First-principles data

Cs2SeF2Br3Cl in Fmm2 by r²SCAN (remark: doubtful: the cell and its end members may not have kept one structure) => mixing energy relative to Cs₂SeF₂Cl₄ and Cs₂SeF₂Br₄ in the I4/mmm structure 2.353 meV per atom
beryllium oxide BeO in I4/m by GGA-PBEsol => ΔE relative to the ZB phase 96.04 meV per atom
potassium sodium bismuth bromide KNa₂BiBr₆ in R3, -0.8% biaxial strain in the (0001) plane by HISS (remark: without LO-TO splitting) => highest optical phonon frequency at Γ 170 cm-1
Sr2In2O2Te3 in C2/m by SevenNet-l3i5 (machine-learned potential) => cell volume per atom 27.1 A^3/atom
Sn₅Ge₂Si₃ in Imm2, -0.8% biaxial strain in the (100) plane by HSE06 => computed E_gap 0.00 eV
YRuIrGa2 in I-4m2 by GGA-PBEsol => lowest zone-center optical phonon frequency (negative if imaginary) 63.20 cm-1, phonon-limited in-plane resistivity ρab at 300 K 64.20 micro-ohm cm, phonon-limited resistivity along the c axis at 300 K 90.60 micro-ohm cm, EPC constant λ 0.483, electron mean free path λ (300 K) 4.009 nm
PbHfO3 in R3m by GGA-PBEsol => lowest zone-center optical phonon frequency (negative if imaginary) 69.50 cm-1
cadmium zinc sulfide Cd₃ZnS₄ in P4̄3m, at 6 GPa by GGA-PBEsol => lowest zone-center optical phonon frequency (negative if imaginary) 37.47 cm-1, directionally averaged lattice thermal conductivity κL at 300 K 4.245 W/m-K, average κL at 300 K (isotopically pure) 4.344 W/m-K
TaMo₅ intermetallic in Cmmm, -1% biaxial strain in the (001) plane by EAM (force field) => E(ε) − E(0) 4.356 meV per atom, average in-plane normal stress (+ tensile, − compressive) -4.470 GPa
cesium yttrium indium bromide CsYIn₂Br₆ in R3 by WC => hole effective mass (harmonic mean over directions) 0.904 m_e, arithmetic mean of the Voigt and Reuss shear moduli 2.03 GPa, isotropic Young's modulus in the Voigt–Reuss–Hill (VRH) scheme 5.78 GPa, C11 19.01 GPa, C12 17.27 GPa
CsLuTeSe in R3m by r²SCAN => E_f -1.75 eV/atom
cadmium aluminum boride CdAlB₄ in P6/mmm by r²SCAN => mass density 5.163 g/cm3, mean nearest-neighbour (NN) spacing 2.023 Å, cell parameter a 3.059 Å
CrS in P63/mmc by BLYP (remark: not the ground state) => density of states N(E) averaged over approximately EF ± 0.2 eV 0.634 states/eV per atom, ⟨vF⟩ 3.334 10⁵ m/s, spin polarisation of the electronic states near the Fermi level 36.32 %, maximum local spin moment 3.492 μB; vs measured: CrS (C2/c): ordered moment = 3.4 μB (for Cr, 77 K)
rubidium gold chloride Rb₃AuCl₂ in I4/mmm by PET-OMat-S (machine-learned potential) => arithmetic mean of the Voigt and Reuss shear moduli 6.10 GPa, isotropic Young's modulus in the Voigt–Reuss–Hill (VRH) scheme 15.44 GPa, C11 18.95 GPa, C12 10.63 GPa, C13 3.44 GPa, C33 25.75 GPa
La₂TeS in R3m by HISS (remark: doubtful: the average over energy may be far from the value at the Fermi level itself, and can even change the other way) => density of states N(E) averaged over approximately EF ± 0.2 eV 0.094 states/eV per atom
HgZnS2 in Pmn21 by SCAN => computed smallest direct gap 0.755 eV